First-principles data

r2SCAN+rVV10 predicts that an O atom (in C6H5CoO; bonded to C, and to 2 W of the surface) of reacted CoCp(CO)2 (split into C6H5CoO (on W) and CO (on W)) on clean W(110) surface (areal coverage of 0.88 per square nanometer) (remark: other products may be lower) has an oxygen–carbon bond length of 1.38 angstrom, a minimum adsorbate–substrate bond length d(O–W) of 2.12 angstrom, a length of the longest bond from oxygen to surface tungsten of 2.35 angstrom and a vertical distance above the highest heavy atom of the adsorbate-free surface of 1.8 angstrom. r2SCAN predicts that an O atom (bonded to 3 In and 1 Zn; 3.52 Å from the defect) at an O vacancy (charge +2; the missing O was bonded to 1 Ga and 2 Zn; nearest metals Zn at 2.3 Å, Ga at 2.3 Å, Ga at 3.0 Å, Zn at 3.2 Å and Ga at 3.8 Å) in amorphous InGaZnO4 of low density (5.53 g/cm³) (remark: such values missed their lab check; a learned potential made the glass; includes a lasting rearrangement of the glass) has a NQCC C_Q for ¹⁷O of -3.33 MHz and a quadrupolar asymmetry of 0.52. scalar-relativistic MP2 predicts that an isolated Tc⁰–Ir⁰ atom pair (most stable electronic state found, E = 0 for the dissociated atoms) (remark: not checked against measurements) has an interatomic potential at 0.35 Å of 11005.4 eV and an interatomic potential at 0.4 Å of 7548.3 eV. harmonic transition-state theory on rev-vdW-DF2 predicts that the dissociation of adsorbed NH into adsorbed H and N on Ru(0001) (remark: this method missed its lab check on barriers) has a decadic logarithm of the forward rate coefficient in s⁻¹ at 200 °C of 3.3, a decadic logarithm of the forward rate coefficient in s⁻¹ at 300 °C of 5.1, a decadic logarithm of the forward rate coefficient in s⁻¹ at 400 °C of 6.4 and a log10 of the site-normalized backward rate constant in s⁻¹ at unit coverages, 300 °C of 2.5. DD-r2SCAN gives Cd on Si's site in 4H-SiC (space group P63mc) (in its lowest form at each charge) (remark: not checked against measurements) a relaxation volume in charge state 0 of 10.3 Å3, a slope of the defect formation energy versus biaxial strain in the (001) plane (tensile positive) for charge state 0 of -206 meV/% and a formation energy change per unit tensile strain under [100] uniaxial stress, defect charge 0 of -82 meV/%. r2SCAN gives an O atom (bonded to 2 In and 1 Zn; 3.20 Å from the defect) at an O vacancy (charge +2; the missing O was bonded to 4 In; nearest metals In at 2.2 Å, In at 2.4 Å, In at 2.4 Å, In at 2.4 Å and Zn at 3.6 Å) in a-InGaZnO (In:Ga:Zn = 5:1:3) (remark: not checked against measurements; a learned potential made the glass; without the cell's charged background, about 0.2 eV higher per unit of positive charge; with the core hole its sign may differ) an initial-state oxygen 1s core-electron binding energy minus its mean value in the film without defects of -0.58 eV and an initial-state O 1s core-level binding energy shift relative to the same atom in the defect-free structure of 0.15 eV. HSE06 on r2SCAN geometries predicts that an In atom (bonded to 5 O; 2.24 Å from the defect) at an O vacancy (charge +2; the missing O was bonded to 2 In and 2 Zn; nearest metals In at 2.2 Å, In at 2.3 Å, Zn at 2.4 Å, Zn at 2.8 Å and Zn at 3.0 Å) in a-InGaZnO (In:Ga:Zn = 3:1:1) (remark: such values missed their lab check, which had only other elements; a learned potential made the glass; the sign means little, as η is near 1) has a ¹¹⁵In quadrupolar coupling constant C_Q of -408 MHz. r2SCAN on r2SCAN+rVV10 geometries predicts that a Cl atom (in Cl3HMoO; bonded to Mo; one of 3 alike) of the adsorbed product of the step O-MoCl4* + H2O → O-MoCl3(OH)* + HCl (earlier: MoCl5 binds at O-H and loses Cl as HCl) on α-cristobalite SiO$_2$(101) surface with 4.9 single silanol groups per nm² (areal coverage of 0.61 per square nanometer) (remark: the product may have lower forms) has a Bader charge on Cl in the ground state of -0.43 e, a Bader charge of Cl with the core hole (hole charge included) of 0.12 e, a ΔN$_{Bader}$ of the adsorbate (core-hole state minus ground state, overestimates charge transfer) of 0.18 and a range of initial-state Cl 2p3/2 core-level shifts among like atoms (max − min) of 0.32 eV. RPBE on PBEsol geometries predicts that interstitial C at the 1/2⟨110⟩ edge dislocation in Rh (space group Fm-3m) (Burgers vector 1/2⟨110⟩, line along ⟨112⟩, glide plane (111), one defect per 9.3 Å of line) (remark: the same calculation in r2SCAN missed its lab check in other metals) has a segregation energy to the dislocation, sign chosen so that positive means attraction of 0.63 eV. DD-RSH-CAM predicts that niobium on the boron site in hexagonal BN has a zero-phonon line energy E$_{ZPL}$ for capture of a hole by the defect with charge 0 of 3.43 eV, a d$_{FC}$ (hole capture, initial charge state 0) of 0.50 eV, a mean energy of the phonons coupled to hole capture by a centre of charge 0 of 122 meV, a HR factor S, lower limit (h⁺ capture, charge state 0) of 4.1, a classical barrier for nonradiative hole capture in charge state 0 of 4.27 eV and a PL peak position for radiative hole capture by the 0 charge state of 2.93 eV. B2GP-PLYP-D3(BJ)//ωB97X-D3(BJ) predicts that the gas-phase dissociation BH2(NEt2) → BH2 + NEt2 (remark: not checked against measurements) has a BDE(0 K) of 5.54 eV. r2SCAN-D4//rev-vdW-DF2 gives solid Al2(C8H20N3)H5 (C8H20N3 has SMILES CN(C)CC[N-]CCN(C)C) (molecular crystal, space group P212121, 4 formula units per primitive cell) (remark: the same calculation in rev-vdW-DF2 missed its lab check on differences between like compounds) a sublimation energy at 0 K without ZPE of 105.5 kJ/mol, a subl. enthalpy (298 K, ΔE$_{static}$ − 2RT approximation) of 100.6 kJ/mol and a change in D4 dispersion energy on sublimation (static, gas minus crystal) of 54.5 kJ/mol. PBE0-D3(BJ)/SMD//B3LYP-D4 gives the aqueous cleavage of the Ge-N bond of Ge(OH)3-NHGe(OH)3 (a cluster model of the oxidised surface of a nitride of Ge) by HF2⁻ (3 further explicit waters, etchant at 1 mol/L, associative path) (remark: this method missed its lab check; in ωB97M-V/SMD it lies below a neighboring minimum, so is no barrier from that side) a ΔG‡(TS1) vs. separated reactants (Ge–F formation, 25 °C) of 21.5 kJ/mol. PW6B95-D3(BJ)//ωB97X-D3(BJ) (ωB97X-V for some structures) gives the gas-phase silylation reaction MoCl$_4$ + SiH$_2$Cl$_2$ → Mo(SiHCl$_2$)Cl$_3$ + HCl (remark: not checked against measurements) a TS enthalpy relative to isolated reactants (triplet surface, T = 298 K) of 135.6 kJ/mol. HSE06//r2SCAN+rVV10 predicts that hydroxylated α-Al2O3(1-102), with 4.1 terminal OH and 4.1 bridging OH per nm² (remark: a thin slab's edges, which may be those of its other face) has a vacuum-aligned VBM energy of -7.36 eV. DD-RSH-CAM gives carbon on the yttrium site in YAl$_3$N$_4$ (space group Cm) (alloy with an ordered atomic arrangement) (remark: this method missed its lab check) a transition level (+/-) above E$_v$ of 3.46 eV and a transition level (+/-) below E$_c$ of 0.81 eV. rev-vdW-DF2//r2SCAN+rVV10 gives the etch step (*Si)2SiH2 + H(g) → (*Si)SiH3 + *Si• (H• breaking the Si-Si back bond; once the site has reacted with 1 H2) on Si(100)-(2×1), with one H on each dimer atom (1.18 nm² cell) (remark: not checked against measurements) a product energy with respect to the separated reactants of -1.15 eV. optB88-vdW//rev-vdW-DF2 gives SiH$_2$Cl$_2$* dissociation to SiHCl$_2$* + H* on the Ti$_5$Si$_3$(0001) surface exposing both Si and Ti (remark: the same calculation in rev-vdW-DF2 missed its lab check; the program warned about an electronic state; the saddle has no imaginary mode on a rigid slab; it probably has a faster way to split) an E$_{TS}$ − E$_{IS}$, with the adsorbed reactant as initial state of 0.41 eV. RPBE//rev-vdW-DF2 gives the reaction CNH2* → NH2* + C* on Si-terminated hexagonal MoSi2(10-11) an E$_{TS}$ − E$_{IS}$, with the adsorbed reactant as initial state of 1.45 eV. r2SCAN predicts that 1/6[11-2](111) slip in AlAs (space group F-43m) (glide set, 2% biaxial tensile strain in the slip plane) (remark: not checked against measurements) has a γ$_{usf}$ with in-plane atomic positions held fixed and relaxation along the plane normal of 1233 mJ/m², a fractional slip displacement at the energy maximum, relaxed only along the plane normal of 0.5, an ideal shear strength (atoms relaxed only normal to the slip plane) of 16.97 GPa and a generalized stacking fault energy (GSFE) at the end of the slip path, relaxed only normal to the fault plane of 36.9 mJ/m². HSE06+rVV10 on r2SCAN+rVV10 geometries gives Rh on free-standing pristine 1L 1H-MoS$_2$ under +6% biaxial strain (tensile) (remark: the same calculation in r2SCAN+rVV10 missed its lab check) a −ΔE$_{ads}$ at the most stable site, relative to the free atom of 4.01 eV and a transition-state energy for penetration relative to the free atom of -2.45 eV. a mean-field microkinetic model on optB88-vdW//rev-vdW-DF2 (worse than guessing on published processes) predicts that thermal ALD of Ni2Si on Ni-terminated δ-Ni2Si(100) (axes b < a < c) from Ni(tmeda)Cl2, then SiH3N(CH3)2 (doses: 10 Pa for 2 s then 100 Pa for 10 s, with 5 s purges, tmeda: tetramethylethylenediamine) (remark: this model missed its lab check; growth from the precursor alone may be false; the model has no sink for the precursor's carbon, so any that stays limits growth; some by-products' volatility is assumed; saturation is unsure, as dense layers rebuild the surface; self-limited growth, off the film's composition, with solid C favoured; the amount may depend on the film's assumed reach) has a net number of Ni atoms deposited per unit area per cycle at 200 °C of 25 atoms/nm² and a net number of Si atoms deposited per unit area per cycle at 200 °C of 50 atoms/nm². ωB97M-V//ωB97X-D3(BJ) predicts that the gas-phase dissociative electron attachment e⁻ + Ti(NHMe)(OMe)3 → Ti(NHMe)(OMe)2 + OCH3⁻ (remark: not checked against measurements) has a 0 K thermochemical limit for the reaction of 2.43 eV. ωB97M-V/SMD//B3LYP-D4 gives the second intermediate in the aqueous cleavage of the Ge-Ge bond of Ge(GeH3)(SiH3)(OH)-GeH3 (a cluster model of SiGe) by OH⁻ (3 further explicit waters, etchant at 1 mol/L, associative path; at this point: with the bond broken and a new group on the center) an IAO net charge q(Ge) of the central atom of 0.85 e and a q$_{IAO}$(leaving Ge) of -0.39 e. PBEsol gives polar orthorhombic (Pca21) Hf0.5Zr0.5O2 with Y on 6.25% of the cation sites and compensating vacancies on 1.56% of the O sites ((111) film at +3% biaxial strain, one quasi-random Hf15Zr15Y2O63 cell, single domain, axis 1 the long one and 3 along the polarization as counted from fluorite) (remark: not checked against measurements) an e33 of -2.00 C/m², an e31 of -3.51 C/m², an e32 of -2.79 C/m², an e15 of -0.45 C/m² and an e24 of 0.82 C/m². DLPNO-CCSD(T)/CBS//B3LYP-D4 plus ωB97M-V/SMD solvation gives the aqueous cleavage of the Si-H bond of Si(BH3⁻)(SiH3)(OH)-H (a cluster model of silicon with boron) by HF2⁻ (3 further explicit waters, etchant at 1 mol/L, direct path with no adduct) (remark: this method missed its lab check; continuum solvation is poor at so high a charge) a ΔG‡ at 25 °C (maximum rise in G from the reactants or any prior minimum) of 108.2 kJ/mol and a log10(k$_{Eyring}$/s⁻¹) per bond at 25 °C with 1 mol/L etchant of -6.2. r2SCAN predicts that a Si dangling bond (Si_2O≡Si•) near the interface of the HfO$_2$/SiO$_2$ stack with Si(001) (model 2) (0.5 Å into the Si from interface 1, the upper (001) face of Si against SiO2, total charge +1, reaction: Si-H + H in a bond of the channel → bare Si + H2) (remark: one path at one site in one model; the same calculation in HSE06 missed its lab check) has an E$_a$ (forward) of 1.15 eV, a reverse barrier of 0.74 eV and a reaction energy ΔE$_r$ (E$_{FS}$ − E$_{IS}$) of 0.41 eV. r2SCAN+rVV10 predicts that a surface Si atom (bonded to 2 Ge, and to 2 F of the adsorbate; level with the adsorbate-free surface's top heavy atom) beside reacted F2 (split into 2 × F (on Si)) on Si$_{0.5}$Ge$_{0.5}$(100)-(2×1) with the dangling bond of every dimer atom saturated by one H (areal coverage of 0.82 per square nanometer) (remark: one random arrangement of the alloy; other products may be lower) has a silicon–germanium bond length of 2.37 angstrom and a d(Si–F_ads) of 1.60 angstrom. r2SCAN+rVV10 gives a bilayer of MoSSe (S-Mo-Se from the bottom) with its upper layer shifted 1/6 of the cell's long diagonal from AbA AbA stacking (sites lettered from the bottom, anions in capitals, AbA BcB is at 1/3) (remark: not checked against measurements) an energy difference ΔE with respect to the AbA BcB stacking order of 46.58 meV per unit cell, an interlayer spacing d (between the facing atomic planes) of 3.527 angstrom and a potential step (top vacuum minus bottom vacuum) of 1400.5 mV. r2SCAN gives Mn on Si's site in Si2N2O (space group Cmc21) (in its lowest form at each charge) (remark: the supercell may bias an open shell's anisotropy; not checked against measurements) a slope of the defect formation energy versus biaxial strain in the (001) plane (tensile positive) for charge state 0 of -72 meV/% and a formation energy change per unit tensile strain under [100] uniaxial stress, defect charge 0 of -54 meV/%. PBE0-D3(BJ)//ωB97X-D3(BJ) predicts that the gas-phase dissociative electron attachment e⁻ + Hnacnac → nacnac⁻ + H (parent molecule: N,N'-dimethyl-2,4-pentanediimine (enamine), nacnac: the neutral radical of the N,N'-dimethyl-2,4-pentanediiminato ligand) (remark: not checked against measurements) has a 0 K thermochemical limit for the reaction of 2.16 eV. r2SCAN+rVV10 gives an O atom (bonded to C, and to Hf of the surface; O-C 1.27 Å, O-surface Hf 2.19 Å) of intact adsorbed Mo(CO)6 on bare monoclinic HfO2(-111) (coverage 0.76 per nm²) a vertical distance above the highest heavy atom of the adsorbate-free surface of 1.3 angstrom.